DFT results

Compound & Space group & Functional & Remark & Calculated electronic band gap [eV] & expt. \\
\hline
2H-carborundum & - & evGW0 & - & 3.58 & band gap 3.3 eV (2H, indirect) \\
NaMgZnBeScSe₅ & P1 & HSE06 & - & 2.33 & - \\
Ba₂ZnO₂Cl₂ & Cmce & HSE06 & - & 4.49 & - \\
Gd₈RhTa₇O₃₀(O₂) & C2 & HSE06 & - & 3.60 & - \\
RbPbBiTeO6 & Pmn21 & r2SCAN & - & 2.19 & - \\
SrAg₃F₆ & Cmmm & r2SCAN & - & 0.39 & - \\
Li₂₃Zr₁₂N₂₃ & R3 & r2SCAN & - & 1.15 & - \\
ordered K₁.₇₅Na₀.₂₅Sn₂O₃ & R32 & HSE06 & - & 1.81 & - \\
BeGaB₃O₇ & P2₁/m & HSE06 & - & 6.80 & - \\
LaGa3Te6 & C2/c & r2SCAN+rVV10 & - & 0.49 & - \\
Al₂(TeO₃)₃ & P6₃/m & HSE06 & - & 5.26 & - \\
ordered Rb₀.₂₅Na₀.₂₅Li₁.₅Si₂O₅ & P1 & HSE06 & - & 5.87 & - \\
Hf₂(CN₂)N₂ & P-3m1 & HSE06 & - & 3.53 & - \\
Sr4LaBiSe4 & I4/m & HSE06 & - & 1.25 & - \\
CaGeN2 & I-42d & DD-r2SCANH with spin-orbit coupling & - & 4.67 & - \\
LiAl₂TaW₂N₆ & Cmcm & DD-RSH-CAM with spin-orbit coupling & - & 1.10 & - \\
Na₃GaO(O₂)₂ & P-1 & r2SCAN & - & 2.88 & - \\
CaBAsO5 & P31 & DD-RSH-CAM with spin-orbit coupling & - & 8.07 & - \\
AgSbO3 & Pnn2 & r2SCANh & - & 1.99 & AgSbO3 (phase not stated): band gap 2.3 eV \\
BiInF₆ & R-3 & r2SCAN+rVV10 & - & 4.78 & - \\
CsTa13GaBi4 & P4mm & r2SCAN & - & 0.00 & - \\
DyZnAsO & R-3m & HSE06 & 4f levels left out & 1.35 & - \\
Na2Si2O5 & Pbcm & HSE06 & - & 6.22 & - \\
chalcopyrite GaAlAs2 & I-42d & DD-RSH-CAM with spin-orbit coupling & - & 2.03 & - \\